Computed values

Within GGA-PBEsol, the neutral C_{i} defect in Ba1 Bi1 Sb1 Zn1 (space group C2/m) (32-atom cell, from the pure elements) is found to have an E_f of 4.30 eV.
The (10-10) facet of Cr1 I6 Li1 Rb2 (space group P-3m1) (6.8 Å film) was studied in HISS, where its CBM depth below vacuum equals 3.84 eV.
Within GGA-PBEsol, cubic spinel cadmium indate is found to have a GH of 45.42 GPa, a polycrystalline Young's modulus (Hill) of 123.1 GPa, a C11 of 180.7 GPa, a C12 of 121.4 GPa, a C44 of 60.45 GPa and an isotropic Poisson ratio (VRH) of 0.355.
Within LDA, the (100) surface of SrMg2InGe (space group I4mm) (6.8 Å film) (remark: doubtful: it includes the strain energy of another functional's geometry) is found to have an E_surf of 1.03 J/m2.
The Ge_{O} defect (2-fold site) in wolframite-type zinc molybdate (12.5% Ge) was studied in r²SCAN (remark: doubtful: two programs disagree under PBEsol), where its largest local spin magnetic moment μ_spin equals 1.032 μ_B.
Within r²SCAN, the (10-10) facet of Pd1 Rh1 Se3 (space group R-3) (7.3 Å film) is found to have an electron work function of 5.21 eV.
The (11-20) facet of Be1 Cd1 Hg1 S3 (space group P3m1) (3.9 Å film) was studied in GGA-PBEsol, where its CBM depth below vacuum equals 3.86 eV.
Within HSE, Cd2 Ga8 S1 Sb8 Te1 (space group Pm) is found to have an average volume per atom of 29.1 Å^3/atom.